Computed values

| compound | system | theory | remark | result |
|---|---|---|---|---|
| amorphous In-Ga-O with In:Ga = 3:1 | O atom (bonded to 4 In at 2.10 to 2.36 Å), pristine structure from quench run 7 | LAK on r²SCAN geometries | such values missed their lab check; a learned potential made the glass | electric quadrupole coupling constant C_Q of the O-17 nucleus -2.58 MHz |
| SiO2 on (001)-oriented Si | added Br atom (bonded to 1 Si at 2.22 Å; 0.8 Å into the amorphous SiO2 from the interface) at a Si dangling bond (backed by three Si, a model of the Pb1 centre) with added Br (charge 0; at the interface) in a stack | PBEsol ΔSCF on HSE06 geometries | atoms' shifts narrowly missed their lab check; one small model of the interface | Si-VBM-referenced Br 3d5/2 binding energy Eb with single-line calibration to experiment 69.01 eV |